First-principles data

compound  symmetry  system  theory  result
Ba2 Mg1 Sn3 Zn4  P-4m2, no. 115  -  r²SCAN  electrons per atom (filled shells, Sn 5p) 4.0; band centre from the Fermi level (filled shells, Sn 5p) -2.42 eV
C₆H₈CdN₁₀S₂  P2₁/c, no. 14  -  r2SCAN+rVV10  nearest neighbours (N–H) 1.02 Å; nearest neighbours (C–H) 1.08 Å; nearest neighbours (C–N) 1.18 Å; nearest neighbours (C–S) 1.63 Å; nearest neighbours (Cd–N) 2.28 Å
Br7 Rb1 Sr3  C2/m, no. 12  -  r2SCAN+rVV10  computed least direct gap 4.52 eV
Cl6 Ga2 Np1  P4₂/mnm, no. 136  -  r2SCAN+U  mean Bader basin volume (Ga) 24.3 Å³; mean Bader basin volume (Np) 18.6 Å³; mean Bader basin volume (Cl) 34.8 Å³
KNi(SeO4)2  P-1  -  r2SCAN+U  elastic constant (C45) 0.2 GPa; elastic constant (C46) 1.9 GPa; elastic constant (C56) 4.0 GPa
Ca1 Cu1 Rh1 Sr1  Amm2, no. 38  -  r²SCAN  nearest neighbours (Rh–Cu) 2.45 Å; nearest neighbours (Ca–Cu) 2.96 Å; nearest neighbours (Sr–Rh) 3.11 Å
As4 Ca2 Pt1 Rh3  P-4m2, no. 115  -  r²SCAN  net spin moment (with spin-orbit coupling) 0.38 μB per formula unit
Al1 Au3 Mg2  Cmmm, no. 65  -  r²SCAN  permittivity at 633 nm (ε1) -28; permittivity at 633 nm (ε2) 22
Ba1 In1 Pd1 Sr1  R3m, no. 160  -  r2SCAN+rVV10  colour CIELAB (L*) 80; colour CIELAB (a*) -6; colour CIELAB (b*) 17; colour CIELAB (C*) 19
Cl6 Hg1 Mn1  R-3m, no. 166  -  r2SCAN+U+rVV10 shifted to the HSE06 gap  computed onset above band gap 0.14 eV; onset of direct absorption at 10 per μm 2.06 eV; direct absorption at 589 nm 16 per μm; efficiency of an ideal solar cell 0.5 μm thick by direct absorption 21.3 %
Np1 S4 Sr2  Pbam, no. 55  -  r2SCAN+rVV10  net moment 0.43 μB per atom
Au2 Gd1  I4/mmm, no. 139  Mössbauer hyperfine parameters of 155Gd  r²SCAN  isomer shift against a source in SmPd3 (Gd) 0.32 mm/s; quadrupole coupling (Gd) -0.96 mm/s; field gradient Vzz (Gd) -2.19 ×10²¹ V/m²; field gradient's asymmetry (Gd) 0.19
Ag4 Au4 Mg1  I4/mmm, no. 139  -  r²SCAN  bulk modulus 117 GPa
CrZrSbO6  P42nm  121Sb Mössbauer spectrum  r²SCAN  isomer shift against InSb (Sb) 8.12 mm/s; quadrupole coupling (Sb) 2.01 mm/s; field gradient Vzz (Sb) -4.59 ×10²¹ V/m²; field gradient's asymmetry (Sb) 0.08
B1 Ca2 Pt6 Si1  R-3m, no. 166  -  r²SCAN  electrons per atom (filled shells, Pt 5d) 9.1; band centre from the Fermi level (filled shells, Pt 5d) -3.34 eV; electrons per atom (filled shells, Si 3p) 3.0; band centre from the Fermi level (filled shells, Si 3p) -4.32 eV; electrons per atom (filled shells, B 2p) 2.8; band centre from the Fermi level (filled shells, B 2p) -5.03 eV
Au1 Pt2 Y3  P4/mmm, no. 123  -  r²SCAN  absorption of a small sphere in water (400 to 700 nm) 30 μm²/μm³; absorption of a small sphere in water (700 to 1350 nm) 7.4 μm²/μm³